Simulation summary

(101)-oriented alpha-cristobalite SiO₂ with 4.9 Q3 Si-OH surface sites per nm², band of the Si-O stretch of OH bonded to Si (mixed with the bend of OH bonded to Si; motion of the slab's own bonds; the lower in wavenumber of 2 such; 3 modes per cell) at the reacting site before the step O-HfCl3* + glycol → O-HfCl2(OCH2CH2OH)* + HCl (earlier: HfCl4 binds at O-H and loses Cl as HCl), 1.6 nm² supercell by rev-vdW-DF2 (remark: such values missed their lab check in r2SCAN+rVV10) => intensity-weighted band center in the harmonic approximation 894 cm^-1